Calculated properties

At the r²SCAN+rVV10 level, the ligand transfer F* + Al(CH3)3 → CH3* + AlF(CH3)2, which hands CH3 to a top Y atom (originally bonded to 3 O and 3 F) on bixbyite-structure Y2O3(111) fluorinated to 3.1 F per nm² (1.94 nm² supercell) (remark: the saddle may be that of another motion) shows a Bader charge of the reacting Y atom at the transition state of 2.20 e, a Bader charge of the reacting F atom at the transition state of -0.91 e, a Bader charge of the reacting Al atom at the transition state of 2.42 e and a Bader charge of the reacting C atom at the transition state of -0.60 e.